Relaxed structures from a DFT study of these cases:
- a Ga vacancy with added 2 H near the interface of Al2O3 on GaN(0001)
- a Ga vacancy near the interface of Al2O3 on GaN(0001)

They can include metastable forms and reference structures, such as a clean host or a free molecule. Learned potentials proposed many of the starting structures, and made any amorphous part.

A periodic cell (Al52Ga74H6N75O79, charge +5), relaxed in r2SCAN:
286
Lattice="11.4785 0 0 -0.4415 11.47 0 -0.3313 -0.3754 23.6772" pbc="T T T"
N 7.877 5.497 0.033
N 8.756 2.46 0.085
N 2.542 4.013 0.073
N 10.97 4.795 0.13
N 0.817 10.093 0.051
N 6.556 0.173 0.225
N 0.353 1.693 0.203
N 4.77 6.263 0.164
N 1.705 7.063 0.246
N 6.981 8.551 0.151
N 3.934 9.363 0.208
N 10.063 7.834 0.273
N 9.181 10.905 0.272
Ga 5.184 1.488 0.658
Ga 2.185 2.204 0.669
Ga 10.479 3.023 0.742
Ga 7.37 3.742 0.65
Ga 4.33 4.473 0.735
Ga 2.576 10.632 0.722
Ga 8.31 0.743 0.816
Ga 1.242 5.249 0.791
Ga 9.586 6.013 0.788
Ga 6.572 6.75 0.762
Ga 3.501 7.57 0.807
Ga 0.358 8.349 0.805
Ga 8.703 9.085 0.846
Ga 5.698 9.831 0.822
Ga 10.986 11.341 0.786
N 2.138 2.231 2.65
N 5.197 1.463 2.661
N 10.492 3.009 2.705
N 7.403 3.745 2.667
N 4.319 4.508 2.709
N 1.234 5.276 2.743
N 6.538 6.803 2.734
N 2.571 10.643 2.702
N 8.281 0.72 2.761
N 9.614 6.038 2.751
N 3.446 7.576 2.753
N 0.36 8.328 2.758
N 8.726 9.098 2.787
N 5.669 9.873 2.769
N 10.962 11.396 2.794
Ga 3.446 0.965 3.308
Ga 0.375 1.782 3.26
Ga 8.725 2.508 3.347
Ga 5.649 3.237 3.312
Ga 2.565 4.005 3.336
Ga 7.843 5.514 3.341
Ga 4.772 6.29 3.34
Ga 3.894 9.364 3.343
Ga 0.847 10.09 3.314
Ga 9.13 10.889 3.309
Ga 6.506 0.206 3.353
Ga 10.944 4.783 3.364
Ga 1.69 7.05 3.37
Ga 10.058 7.819 3.361
Ga 6.962 8.578 3.39
N 6.514 0.21 5.33
N 3.419 0.975 5.29
N 0.355 1.773 5.267
N 8.736 2.49 5.334
N 5.641 3.254 5.291
N 2.539 4.017 5.319
N 10.935 4.786 5.344
N 7.843 5.541 5.312
N 4.754 6.324 5.311
N 1.665 7.067 5.336
N 10.051 7.843 5.337
N 3.873 9.378 5.315
N 0.808 10.114 5.332
N 9.158 10.905 5.334
Ga 11.393 -0.038 5.425
N 6.971 8.617 5.359
Ga 8.274 0.716 5.944
Ga 5.181 1.488 5.923
Ga 2.113 2.244 5.932
Ga 10.492 3.008 5.938
Ga 7.397 3.768 5.935
Ga 4.317 4.535 5.897
Ga 9.594 6.057 5.942
Ga 6.523 6.818 5.927
Ga 3.428 7.595 5.936
Ga 0.336 8.322 5.929
Ga 5.633 9.893 5.943
Ga 2.577 10.666 5.902
Ga 1.221 5.29 5.964
Ga 8.739 9.113 5.959
N 0.187 0.039 7.796
N 8.257 0.708 7.941
N 5.135 1.508 7.893
N 2.09 2.256 7.938
N 10.477 3.007 7.936
N 7.399 3.766 7.902
N 4.31 4.559 7.857
N 9.566 6.076 7.916
N 6.517 6.835 7.893
N 3.4 7.618 7.914
N 0.299 8.202 7.908
N 5.619 9.913 7.921
N 2.644 10.71 7.877
N 1.195 5.285 7.967
N 8.741 9.122 7.955
H 1.753 10.403 8.236
H 0.57 9.088 8.312
Ga 5.617 3.285 8.497
Ga 2.595 4.07 8.534
Ga 4.747 6.339 8.483
Ga 6.915 8.604 8.516
Ga 6.418 0.252 8.552
Ga 3.415 1.006 8.611
Ga 8.697 2.501 8.566
Ga 10.865 4.848 8.575
Ga 7.813 5.552 8.55
Ga 1.69 7.051 8.603
Ga 10.015 7.802 8.637
Ga 3.874 9.376 8.565
N -0.399 10.742 8.585
Ga 0.417 2.128 8.778
Ga 8.732 10.797 8.81
N 5.575 3.299 10.426
N 4.739 6.383 10.412
N 6.422 0.295 10.506
N 8.685 2.502 10.5
N 2.56 4.055 10.497
N 7.785 5.583 10.516
N 6.972 8.737 10.459
N 3.772 9.445 10.525
N 3.314 0.964 10.57
N 10.835 4.806 10.55
N 1.643 7.135 10.601
N 10.05 7.82 10.595
N 0.301 1.737 10.654
N 9.168 10.953 10.665
Ga 1.181 5.29 11.022
Ga 7.327 3.784 11.056
Ga 4.345 4.618 11.078
Ga 6.477 6.91 11.053
Ga 3.457 7.635 11.13
Ga 5.596 9.968 11.088
Ga 8.159 0.776 11.24
Ga 5.094 1.58 11.181
Ga 2.111 2.318 11.244
Ga 10.386 3.032 11.193
Ga 8.74 9.125 11.206
Ga 9.489 6.05 11.31
O 0.687 10.133 11.251
Ga 2.536 10.691 11.322
Ga 0.272 8.236 11.414
Ga 11.286 0.039 11.521
H 8.18 0.631 12.757
O 1.008 5.113 12.835
O 6.579 7.41 12.805
O 7.239 3.398 12.862
O 4.699 4.784 12.923
O 3.876 7.559 12.917
O 5.38 10.026 12.918
O 4.73 1.944 12.954
O 1.757 2.561 13.032
O 9.127 8.954 13.015
O 10.307 3.012 13.095
O 9.015 6.131 13.168
O 2.586 10.911 13.24
O 0.2 7.901 13.311
O -0.058 0.081 13.515
Al 8.106 7.637 13.679
Al 5.54 3.322 13.763
Al 0.395 3.696 13.805
Al 8.603 2.906 13.912
Al 4.004 6.091 13.925
Al 5.325 8.357 13.853
Al 0.816 6.385 14.039
Al 4.242 10.849 14.005
Al 1.147 11.149 14.307
Al 10.473 8.963 14.374
Al 2.749 2.503 14.508
O 8.573 1.278 14.716
O -0.351 5.217 14.83
O 2.428 6.189 14.766
Al 10.135 0.423 14.934
O 6.987 8.541 14.864
O 4.1 3.566 15.027
Al 9.293 5.695 14.983
O 4.33 9.421 15.034
O 5.214 0.613 15.142
O 5.099 6.832 15.05
O 6.651 2.929 15.19
O 8.968 3.965 15.207
O 9.644 7.56 15.197
O 0.586 9.74 15.241
O 1.314 3.291 15.329
O 9.399 10.201 15.26
O 2.205 0.968 15.378
Al 6.929 1.136 15.571
O 7.521 5.873 15.683
Al 7.918 9.581 15.985
Al 6.497 7.25 16.17
O 10.822 1.355 16.276
Al 7.468 4.131 16.34
O 6.996 10.974 16.397
Al 2.427 6.504 16.522
Al 1 2.017 16.638
Al -0.151 5.02 16.64
Al 4.088 9.151 16.731
Al 4.652 0.888 16.826
Al 4.345 3.969 16.759
O 0.736 6.474 16.825
O 2.559 8.254 16.768
Al 0.97 9.139 16.923
O 9.72 5.755 17.016
O 7.949 8.223 17.119
Al 9.603 7.547 17.184
O 6.274 1.469 17.283
O 3.804 2.363 17.336
O 5.945 4.462 17.388
O 3.239 5.221 17.406
O 5.314 7.999 17.362
O 10.774 8.883 17.421
O 0.001 3.462 17.465
O 4.024 10.749 17.533
Al 9.872 2.328 17.686
O 8.609 3.61 17.717
Al 7.281 0.274 18.007
O 8.84 0.944 18.245
O 1.588 1.423 18.234
O 1.594 9.856 18.467
Al 9.091 5.105 18.688
O 9.761 7.273 19.034
Al 3.304 2.324 19.088
Al 5.095 7.654 19.094
Al 10.309 9.267 19.145
Al 5.904 4.615 19.234
Al 1.581 -0.047 19.256
O 2.133 3.706 19.343
O 6.007 10.813 19.25
O -0.574 10.984 19.296
O 10.596 2.138 19.363
Al 0.324 3.425 19.415
O 10.763 4.936 19.405
Al 2.936 5.332 19.39
O 4.665 5.988 19.421
O 1.699 6.657 19.414
O 3.783 8.815 19.416
O 8.718 10.089 19.35
Al 4.186 10.642 19.45
Al 9.917 0.47 19.595
O 3.477 0.577 19.63
O 4.817 3.257 19.681
O 7.58 5.126 19.665
Al 1.98 8.45 19.671
Al -0.166 6.657 19.815
O 6.529 8.074 19.94
Al 7.164 9.655 19.882
O 0.173 8.505 20.105
O 1.627 -0.296 21.146
O 9.309 0.632 21.315
O 6.757 2.09 21.301
O 0.53 3.575 21.313
O 3.048 5.142 21.304
O 4.046 10.606 21.36
O 3.392 2.285 21.51
O 5.832 4.772 21.5
O 10.81 6.296 21.544
O 2.085 8.644 21.49
Al 5.264 2.935 21.551
O 8.997 3.851 21.564
Al 7.633 5.119 21.642
O 7.276 9.74 21.646
Al 3.206 0.447 21.682
O 8.044 6.9 21.711
O 4.856 7.631 21.738
O 10.056 9.263 21.734
Al 0.506 9.577 21.767
Al 8.368 2.131 21.869
Al 2.236 3.647 21.865
Al 10.63 4.512 21.932
Al 6.658 8.052 21.891
Al 4.496 5.889 21.977
Al 3.704 8.988 22.037
Al 9.652 7.517 22.115
Al 8.795 10.491 22.112
H 6.25 -0.241 22.88
H -0.002 1.287 22.858
H 1.378 6.71 22.902
N 3.12 0.517 23.646
N 5.275 2.866 23.63

A periodic cell (Al52Ga74H6N75O79, charge +5), relaxed in HSE06:
286
Lattice="11.4785 0 0 -0.4415 11.47 0 -0.3313 -0.3754 23.6772" pbc="T T T"
N 7.875 5.497 0.036
N 8.755 2.46 0.089
N 2.54 4.012 0.069
N 10.969 4.794 0.13
N 0.815 10.093 0.055
N 6.553 0.173 0.227
N 0.35 1.691 0.214
N 4.767 6.264 0.165
N 1.703 7.062 0.25
N 6.978 8.55 0.151
N 3.932 9.362 0.205
N 10.061 7.832 0.271
N 9.181 10.904 0.273
Ga 7.368 3.742 0.65
Ga 5.182 1.488 0.658
Ga 2.184 2.205 0.668
Ga 10.477 3.025 0.744
Ga 4.326 4.475 0.734
Ga 2.576 10.632 0.719
Ga 8.306 0.742 0.814
Ga 1.241 5.248 0.791
Ga 9.585 6.013 0.786
Ga 6.569 6.75 0.761
Ga 3.498 7.57 0.807
Ga 0.355 8.347 0.804
Ga 8.7 9.082 0.841
Ga 5.695 9.831 0.821
Ga 10.984 11.339 0.792
N 2.137 2.233 2.648
N 5.194 1.465 2.66
N 10.489 3.011 2.706
N 7.4 3.746 2.668
N 4.316 4.509 2.709
N 1.232 5.275 2.744
N 9.612 6.038 2.749
N 6.534 6.802 2.733
N 2.572 10.644 2.699
N 8.275 0.723 2.757
N 3.444 7.576 2.753
N 0.358 8.326 2.756
N 8.722 9.094 2.78
N 5.667 9.873 2.768
N 10.959 11.395 2.81
Ga 3.444 0.966 3.306
Ga 0.375 1.791 3.257
Ga 8.722 2.509 3.345
Ga 5.647 3.239 3.311
Ga 2.564 4.005 3.338
Ga 7.841 5.515 3.339
Ga 4.769 6.291 3.339
Ga 3.894 9.363 3.341
Ga 0.852 10.083 3.31
Ga 9.114 10.885 3.301
Ga 6.502 0.207 3.35
Ga 10.941 4.785 3.365
Ga 1.688 7.048 3.37
Ga 10.055 7.819 3.358
Ga 6.959 8.576 3.387
N 6.51 0.211 5.328
N 3.416 0.978 5.289
N 0.353 1.772 5.263
N 8.736 2.491 5.333
N 5.639 3.256 5.291
N 2.536 4.017 5.321
N 10.934 4.787 5.345
N 7.842 5.542 5.311
N 4.751 6.325 5.312
N 1.663 7.068 5.337
N 10.05 7.845 5.334
N 3.873 9.378 5.312
N 0.807 10.115 5.327
N 9.148 10.903 5.315
Ga 11.384 -0.041 5.364
N 6.97 8.616 5.356
Ga 8.274 0.716 5.935
Ga 5.178 1.49 5.921
Ga 2.107 2.243 5.932
Ga 10.492 3.007 5.937
Ga 7.396 3.769 5.931
Ga 4.315 4.536 5.897
Ga 9.592 6.059 5.94
Ga 6.521 6.818 5.925
Ga 3.427 7.596 5.936
Ga 0.333 8.324 5.926
Ga 5.633 9.893 5.938
Ga 2.578 10.668 5.894
Ga 1.219 5.291 5.965
Ga 8.738 9.116 5.952
N 0.052 -0.033 7.733
N 8.258 0.713 7.934
N 5.132 1.51 7.892
N 2.079 2.25 7.942
N 10.479 3.012 7.939
N 7.398 3.77 7.899
N 4.308 4.561 7.857
N 9.563 6.083 7.915
N 6.516 6.837 7.891
N 3.399 7.621 7.916
N 0.295 8.21 7.907
N 5.626 9.914 7.917
N 2.659 10.711 7.869
N 1.194 5.289 7.97
N 8.747 9.132 7.951
H 1.774 10.386 8.221
H 0.556 9.098 8.306
Ga 6.418 0.254 8.543
Ga 5.617 3.288 8.492
Ga 2.596 4.071 8.532
Ga 7.811 5.555 8.547
Ga 4.746 6.34 8.481
Ga 6.923 8.605 8.508
Ga 3.413 1.008 8.612
Ga 8.697 2.506 8.56
Ga 10.861 4.858 8.573
Ga 1.685 7.058 8.603
Ga 10.013 7.807 8.635
Ga 3.883 9.377 8.563
N -0.169 10.867 8.641
Ga 0.421 2.173 8.807
Ga 8.722 10.801 8.803
N 5.577 3.301 10.421
N 4.742 6.382 10.412
N 6.433 0.292 10.496
N 8.689 2.507 10.492
N 2.559 4.056 10.499
N 10.835 4.809 10.55
N 7.785 5.584 10.514
N 6.979 8.742 10.453
N 3.774 9.449 10.524
N 3.315 0.964 10.573
N 1.643 7.136 10.603
N 10.056 7.822 10.594
N 9.188 10.948 10.647
N 0.304 1.744 10.669
Ga 1.181 5.293 11.027
Ga 6.481 6.916 11.047
Ga 7.327 3.784 11.054
Ga 4.347 4.618 11.078
Ga 3.461 7.636 11.124
Ga 5.599 9.968 11.084
Ga 8.173 0.777 11.224
Ga 5.107 1.576 11.168
Ga 10.382 3.039 11.199
Ga 8.748 9.129 11.201
Ga 2.119 2.321 11.257
Ga 9.487 6.056 11.305
O 0.694 10.13 11.303
Ga 2.541 10.694 11.336
Ga 0.275 8.234 11.428
Ga 11.292 0.037 11.53
H 8.21 0.649 12.748
O 0.996 5.115 12.839
O 6.582 7.425 12.797
O 4.773 1.913 12.943
O 7.238 3.4 12.859
O 4.689 4.768 12.93
O 3.884 7.556 12.909
O 5.374 10.028 12.914
O 1.764 2.572 13.045
O 9.135 8.955 13.011
O 10.301 3.017 13.096
O 9.009 6.141 13.165
O 0.2 7.889 13.323
O 2.589 10.922 13.254
O -0.059 0.093 13.521
Al 8.108 7.646 13.673
Al 5.536 3.301 13.76
Al 0.384 3.7 13.807
Al 5.326 8.362 13.849
Al 8.592 2.905 13.915
Al 4.014 6.096 13.919
Al 4.247 10.856 14.006
Al 0.815 6.378 14.054
Al 1.142 11.152 14.312
Al 10.475 8.955 14.378
Al 2.719 2.509 14.538
O 8.574 1.278 14.714
O -0.364 5.214 14.829
O 2.438 6.184 14.76
Al 10.135 0.425 14.935
O 6.992 8.546 14.86
O 4.097 3.536 15.036
Al 9.282 5.701 14.979
O 5.107 6.841 15.041
O 4.335 9.424 15.032
O 5.221 0.608 15.153
O 6.655 2.924 15.185
O 8.957 3.974 15.202
O 9.638 7.559 15.2
O 0.587 9.738 15.24
O 1.288 3.294 15.341
O 9.405 10.201 15.253
O 2.178 0.973 15.388
Al 6.935 1.134 15.574
O 7.519 5.875 15.697
Al 7.928 9.58 15.978
Al 6.501 7.259 16.164
O 10.81 1.354 16.286
Al 7.466 4.13 16.337
O 7.015 10.976 16.397
Al 2.431 6.495 16.517
Al 0.983 2.011 16.649
Al -0.159 5.013 16.636
Al 4.089 9.146 16.727
Al 4.666 0.882 16.837
Al 4.346 3.953 16.766
O 0.739 6.463 16.795
O 2.559 8.246 16.763
Al 0.971 9.131 16.92
O 9.718 5.754 17.029
O 7.951 8.228 17.116
Al 9.6 7.545 17.189
O 6.286 1.46 17.284
O 3.811 2.349 17.35
O 5.945 4.447 17.39
O 3.241 5.213 17.403
O 5.314 7.995 17.36
O 10.777 8.879 17.417
O -0.008 3.462 17.473
O 4.029 10.742 17.535
Al 9.871 2.318 17.695
O 8.61 3.599 17.709
Al 7.289 0.263 18.007
O 1.583 1.423 18.241
O 8.84 0.941 18.261
O 1.592 9.849 18.464
Al 9.088 5.077 18.686
O 9.77 7.296 19.037
Al 3.304 2.322 19.101
Al 5.094 7.654 19.094
Al 10.313 9.26 19.146
Al 5.903 4.613 19.236
O 6.009 10.806 19.249
Al 1.581 -0.053 19.256
O 2.132 3.704 19.349
O -0.573 10.979 19.299
O 10.596 2.135 19.368
Al 0.321 3.425 19.417
O 10.755 4.937 19.409
Al 2.937 5.33 19.39
O 4.665 5.988 19.415
O 1.694 6.655 19.409
O 3.78 8.811 19.416
O 8.723 10.088 19.364
Al 4.185 10.635 19.449
Al 9.919 0.465 19.603
O 3.475 0.57 19.628
O 4.815 3.26 19.689
O 7.582 5.114 19.664
Al 1.978 8.448 19.673
Al -0.171 6.659 19.816
O 6.522 8.079 19.945
Al 7.167 9.654 19.888
O 0.176 8.505 20.112
O 1.628 -0.302 21.145
O 9.306 0.631 21.321
O 6.758 2.103 21.311
O 0.53 3.583 21.312
O 3.052 5.14 21.302
O 4.042 10.603 21.356
O 3.388 2.281 21.503
O 5.833 4.776 21.501
O 10.804 6.297 21.543
O 2.085 8.641 21.49
Al 5.264 2.941 21.557
O 8.996 3.851 21.57
Al 7.632 5.115 21.648
O 7.28 9.734 21.649
Al 3.204 0.442 21.679
O 8.041 6.897 21.711
O 4.854 7.629 21.738
O 10.059 9.26 21.741
Al 0.508 9.574 21.767
Al 8.366 2.133 21.876
Al 2.237 3.647 21.859
Al 10.628 4.514 21.933
Al 6.656 8.049 21.892
Al 4.496 5.888 21.978
Al 3.702 8.987 22.034
Al 9.648 7.516 22.113
Al 8.798 10.486 22.112
H 6.246 -0.244 22.884
H -0.008 1.283 22.871
H 1.376 6.709 22.908
N 3.118 0.518 23.645
N 5.271 2.867 23.634

A periodic cell (Al52Ga74H6N75O79, charge +4, net moment 1 μB), relaxed in HSE06:
286
Lattice="11.4785 0 0 -0.4415 11.47 0 -0.3313 -0.3754 23.6772" pbc="T T T"
N 7.858 5.508 0.04
N 8.739 2.469 0.108
N 2.529 4.016 0.057
N 10.951 4.798 0.133
N 0.799 10.099 0.06
N 6.538 0.182 0.23
N 0.335 1.701 0.201
N 4.751 6.275 0.178
N 6.961 8.566 0.151
N 3.907 9.368 0.195
N 1.683 7.073 0.254
N 10.04 7.849 0.294
N 9.16 10.917 0.271
Ga 5.163 1.495 0.658
Ga 2.163 2.212 0.672
Ga 7.352 3.753 0.66
Ga 4.309 4.48 0.735
Ga 2.555 10.637 0.732
Ga 8.292 0.747 0.832
Ga 10.469 3.027 0.757
Ga 1.228 5.253 0.782
Ga 9.57 6.02 0.79
Ga 6.556 6.764 0.765
Ga 3.479 7.58 0.813
Ga 0.339 8.36 0.822
Ga 5.67 9.84 0.816
Ga 10.967 11.352 0.791
Ga 8.68 9.105 0.859
N 5.182 1.467 2.658
N 2.115 2.234 2.654
N 10.485 3.007 2.716
N 7.386 3.753 2.67
N 4.303 4.513 2.706
N 1.222 5.284 2.732
N 9.599 6.041 2.748
N 6.524 6.81 2.733
N 2.547 10.644 2.707
N 8.272 0.719 2.771
N 3.431 7.582 2.754
N 0.345 8.342 2.767
N 8.71 9.113 2.796
N 5.646 9.877 2.762
N 10.947 11.4 2.766
Ga 6.492 0.207 3.348
Ga 3.43 0.967 3.304
Ga 0.355 1.758 3.29
Ga 8.71 2.513 3.343
Ga 5.632 3.241 3.311
Ga 2.547 4.01 3.332
Ga 7.83 5.521 3.342
Ga 4.757 6.295 3.338
Ga 3.874 9.37 3.347
Ga 0.81 10.113 3.343
Ga 9.143 10.903 3.339
Ga 10.934 4.788 3.358
Ga 1.673 7.057 3.369
Ga 10.042 7.824 3.357
Ga 6.944 8.587 3.386
N 6.497 0.208 5.32
N 3.411 0.974 5.28
N 0.341 1.763 5.283
N 8.718 2.497 5.321
N 5.627 3.255 5.288
N 2.53 4.028 5.307
N 10.927 4.798 5.33
N 7.831 5.543 5.31
N 4.743 6.325 5.308
N 1.656 7.07 5.331
N 10.039 7.84 5.325
N 6.951 8.615 5.35
N 3.863 9.377 5.315
N 0.787 10.118 5.339
N 9.153 10.908 5.34
Ga 11.382 -0.039 5.646
Ga 8.258 0.72 5.923
Ga 5.169 1.487 5.918
Ga 2.111 2.252 5.915
Ga 10.475 3.024 5.918
Ga 7.383 3.77 5.933
Ga 4.307 4.537 5.897
Ga 9.584 6.059 5.942
Ga 6.511 6.817 5.926
Ga 3.417 7.594 5.936
Ga 0.323 8.321 5.926
Ga 8.724 9.107 5.936
Ga 5.622 9.894 5.944
Ga 2.561 10.664 5.894
Ga 1.211 5.295 5.964
N 0.049 0.189 7.818
N 8.238 0.717 7.913
N 5.132 1.502 7.887
N 2.115 2.279 7.904
N 10.449 3.061 7.899
N 7.384 3.764 7.9
N 4.309 4.56 7.855
N 9.553 6.074 7.914
N 6.51 6.826 7.89
N 3.397 7.612 7.914
N 0.284 8.198 7.899
N 8.721 9.091 7.919
N 5.618 9.912 7.924
N 2.633 10.703 7.863
N 1.192 5.297 7.962
H 1.728 10.406 8.196
H 0.444 9.132 8.253
Ga 8.7 2.505 8.542
Ga 5.608 3.278 8.494
Ga 2.588 4.072 8.52
Ga 4.744 6.333 8.484
Ga 6.911 8.589 8.512
Ga 6.414 0.254 8.557
Ga 3.405 1.002 8.584
Ga 0.389 2.079 8.619
Ga 10.862 4.851 8.57
Ga 7.808 5.545 8.551
Ga 1.676 7.067 8.603
Ga 10.006 7.796 8.622
Ga 3.864 9.373 8.552
N -0.294 10.847 8.651
Ga 8.731 10.779 8.699
N 5.581 3.275 10.428
N 4.757 6.365 10.414
N 6.42 0.29 10.52
N 3.313 0.933 10.546
N 0.316 1.754 10.534
N 8.705 2.482 10.477
N 2.576 4.045 10.481
N 10.846 4.791 10.547
N 7.792 5.557 10.524
N 6.98 8.711 10.456
N 3.781 9.421 10.506
N 1.653 7.111 10.609
N 10.049 7.804 10.588
N 9.129 10.909 10.557
Ga -0.117 -0.056 10.898
Ga 7.342 3.75 11.049
Ga 1.191 5.261 11.024
Ga 4.357 4.6 11.076
Ga 6.495 6.892 11.07
Ga 3.473 7.616 11.123
Ga 5.603 9.946 11.064
Ga 8.183 0.758 11.223
Ga 5.071 1.57 11.188
Ga 2.109 2.296 11.182
Ga 10.407 3.005 11.176
Ga 8.746 9.111 11.206
O 0.698 10.09 11.236
Ga 9.501 6.029 11.308
Ga 2.552 10.659 11.318
Ga 0.269 8.192 11.424
H 8.263 0.615 12.747
O 7.262 3.321 12.848
O 1.028 5.049 12.841
O 6.655 7.394 12.823
O 4.766 4.782 12.915
O 3.936 7.529 12.903
O 5.407 9.972 12.889
O 4.625 2.006 12.957
O 1.825 2.519 12.974
O 9.177 8.983 13.018
O 10.348 3.004 13.078
O 9.084 6.136 13.179
O 2.621 10.778 13.199
O 0.224 7.857 13.305
Al 8.185 7.653 13.707
Al 5.572 3.312 13.766
Al 0.482 3.571 13.795
Al 5.381 8.338 13.839
Al 8.649 2.877 13.917
Al 4.065 6.075 13.912
O 0.153 0.193 13.987
Al 0.855 6.343 14.018
Al 4.267 10.789 13.976
Al 2.914 2.342 14.388
Al 10.527 9.001 14.409
Al 1.298 11.054 14.455
O 2.479 6.154 14.742
O 8.648 1.278 14.763
O -0.24 5.18 14.896
O 7.02 8.56 14.868
O 5.387 0.554 15.002
O 4.133 3.539 15.019
Al 9.355 5.693 14.991
O 4.376 9.387 15.023
Al 10.248 0.457 15.083
O 5.132 6.822 15.06
O 6.694 2.941 15.181
O 8.974 3.988 15.183
O 9.645 7.58 15.19
O 2.83 0.751 15.335
O 1.373 2.967 15.268
O 0.679 9.576 15.3
O 9.445 10.212 15.334
Al 6.972 1.131 15.57
O 7.562 5.907 15.718
Al 7.938 9.612 15.994
Al 6.521 7.277 16.173
Al 7.466 4.171 16.314
O 10.726 1.497 16.483
Al 2.534 6.53 16.472
O 7.058 11.005 16.46
Al 4.472 0.86 16.582
Al -0.07 5.218 16.691
O 0.791 6.745 16.716
Al 4.149 9.175 16.723
Al 0.888 2.209 16.802
Al 4.329 3.938 16.751
O 2.688 8.229 16.819
Al 0.966 8.844 16.936
O 9.778 5.797 16.989
O 7.93 8.255 17.134
O 6.147 1.448 17.195
Al 9.545 7.562 17.201
O 3.781 2.367 17.341
O 5.925 4.471 17.371
O 3.187 5.194 17.393
O 5.349 8.014 17.378
O 0.223 3.714 17.522
O 10.728 8.848 17.476
O 4.007 10.765 17.495
O 8.593 3.72 17.721
Al 9.688 2.345 17.761
Al 7.141 0.323 18.015
O 1.58 1.429 18.228
O 8.668 1.028 18.408
O 1.527 9.774 18.466
Al 9.084 5.232 18.732
O 9.66 7.12 19.033
Al 3.333 2.313 19.08
Al 5.079 7.663 19.101
Al 10.341 9.378 19.136
Al 1.593 -0.066 19.219
Al 5.89 4.617 19.212
O 10.586 2.193 19.307
O 5.962 10.802 19.259
O -0.587 11.065 19.283
Al 0.327 3.473 19.436
O 2.16 3.683 19.431
Al 2.919 5.332 19.402
O 4.641 5.99 19.396
O 1.638 6.638 19.408
O 3.755 8.809 19.435
O 8.731 10.11 19.386
Al 4.146 10.637 19.418
O 10.728 4.932 19.486
Al 9.884 0.518 19.62
O 3.432 0.557 19.619
O 4.832 3.252 19.691
O 7.545 5.135 19.688
Al 1.941 8.432 19.68
Al -0.231 6.658 19.861
Al 7.156 9.674 19.876
O 6.508 8.097 19.952
O 0.095 8.483 20.104
O 1.607 -0.319 21.135
O 9.317 0.665 21.341
O 6.743 2.09 21.332
O 0.51 3.576 21.328
O 3.035 5.165 21.313
O 4.006 10.603 21.35
O 3.4 2.273 21.515
O 5.806 4.78 21.526
O 2.039 8.624 21.487
Al 5.256 2.942 21.567
O 8.967 3.859 21.584
O 10.778 6.314 21.586
O 7.267 9.758 21.641
Al 3.179 0.438 21.683
Al 7.603 5.13 21.654
O 8.021 6.916 21.723
O 4.835 7.635 21.738
Al 2.235 3.643 21.835
O 10.046 9.281 21.764
Al 0.483 9.583 21.795
Al 8.346 2.148 21.902
Al 10.603 4.518 21.933
Al 6.638 8.072 21.892
Al 4.481 5.896 21.998
Al 3.668 8.987 22.02
Al 9.621 7.539 22.144
Al 8.781 10.508 22.117
H 6.24 -0.23 22.888
H -0.025 1.306 22.859
H 1.354 6.728 22.913
N 3.096 0.521 23.65
N 5.259 2.874 23.642
